Computed values

1. indium titanium nitride (In2Ti5N3) (R-3m): r2SCAN spread of the SC gap Δ(k) over the FS (r2SCAN, incl. any SOC correction) 110 %, defect-free London length λ_L calculated with r2SCAN, including the spin-orbit correction if any 85 nm, intrinsic coherence length ξ_0 (r²SCAN, SOC-corrected where applicable) 81 nm, r2SCAN λ⟨ω²⟩ with spin-orbit correction where applied 825 meV², Allen-Dynes logarithmic average frequency ω_ln (r2SCAN, any SOC correction included) 31.5 meV, pair-breaking current density in the absence of defects 17.3 MA/cm²
2. lanthanum aluminum germanide (La2Al2Ge3) (C2/m): r2SCAN spread of the SC gap Δ(k) over the FS (r2SCAN, incl. any SOC correction) 39 %, defect-free London length λ_L calculated with r2SCAN, including the spin-orbit correction if any 103 nm, intrinsic coherence length ξ_0 (r²SCAN, SOC-corrected where applicable) 111 nm, r2SCAN λ⟨ω²⟩ with spin-orbit correction where applied 192 meV², Allen-Dynes logarithmic average frequency ω_ln (r2SCAN, any SOC correction included) 14.0 meV
3. intermetallic LaMgCu (P-62m): r2SCAN spread of the SC gap Δ(k) over the FS (r2SCAN, incl. any SOC correction) 23 %, defect-free London length λ_L calculated with r2SCAN, including the spin-orbit correction if any 81 nm, intrinsic coherence length ξ_0 (r²SCAN, SOC-corrected where applicable) 72 nm, r2SCAN λ⟨ω²⟩ with spin-orbit correction where applied 103 meV², Allen–Dynes logarithmic average frequency 8.6 meV
4. Zr4BN3 (Pm-3m): r2SCAN spread of the SC gap Δ(k) over the FS (r2SCAN, incl. any SOC correction) 62 %, defect-free London length λ_L calculated with r2SCAN, including the spin-orbit correction if any 47 nm, intrinsic coherence length ξ_0 (r²SCAN, SOC-corrected where applicable) 111 nm, r2SCAN λ⟨ω²⟩ with spin-orbit correction where applied 1065 meV², Allen-Dynes logarithmic average frequency ω_ln (r2SCAN, any SOC correction included) 31.1 meV
5. silver selenide (AgSe2) (Pnnm): r2SCAN spread of the SC gap Δ(k) over the FS (r2SCAN, incl. any SOC correction) 66 %, defect-free London length λ_L calculated with r2SCAN, including the spin-orbit correction if any 54 nm, intrinsic coherence length ξ_0 (r²SCAN, SOC-corrected where applicable) 536 nm, r2SCAN λ⟨ω²⟩ with spin-orbit correction where applied 73 meV², Allen-Dynes logarithmic average frequency ω_ln (r2SCAN, any SOC correction included) 8.8 meV, pair-breaking current density in the absence of defects 6.4 MA/cm²
6. Ti2CN (R-3m): r2SCAN spread of the SC gap Δ(k) over the FS (r2SCAN, incl. any SOC correction) 56 %, defect-free London length λ_L calculated with r2SCAN, including the spin-orbit correction if any 38 nm, intrinsic coherence length ξ_0 (r²SCAN, SOC-corrected where applicable) 320 nm, r2SCAN λ⟨ω²⟩ with spin-orbit correction where applied 1208 meV², Allen–Dynes logarithmic average frequency 42.9 meV
7. niobium sulfide (Nb2S) (C2/m): r2SCAN spread of the SC gap Δ(k) over the FS (r2SCAN, incl. any SOC correction) 43 %, defect-free London length λ_L calculated with r2SCAN, including the spin-orbit correction if any 94 nm, intrinsic coherence length ξ_0 (r²SCAN, SOC-corrected where applicable) 68 nm, r2SCAN λ⟨ω²⟩ with spin-orbit correction where applied 319 meV², Allen-Dynes logarithmic average frequency ω_ln (r2SCAN, any SOC correction included) 19.6 meV
8. intermetallic CaDy4Zn5 (P4/mmm): r2SCAN spread of the SC gap Δ(k) over the FS (r2SCAN, incl. any SOC correction) 38 %, defect-free London length λ_L calculated with r2SCAN, including the spin-orbit correction if any 68 nm, intrinsic coherence length ξ_0 (r²SCAN, SOC-corrected where applicable) 182 nm, r2SCAN λ⟨ω²⟩ with spin-orbit correction where applied 91 meV², Allen-Dynes logarithmic average frequency ω_ln (r2SCAN, any SOC correction included) 10.3 meV